Q: What does PBEsol give for a (11-20) film of lithium chromium selenide LiCrSe₂ (~7 Å thick ({110} of the parent cubic lattice), outermost Li replaced by K)?
A: The density of states N(E) averaged over approximately E_F ± 0.2 eV is 0.345 states/eV per atom, the electron spin polarization in an energy window around E_F is 98.36 % and the largest single-site spin moment (m_max) is 3.071 μB.

Q: What does r²SCAN give for the (101) surface of intermetallic Ti₅Rh₄Pd [#123] (film thickness 11.5 Å)?
A: The density of states N(E) averaged over approximately E_F ± 0.2 eV is 0.856 states/eV per atom.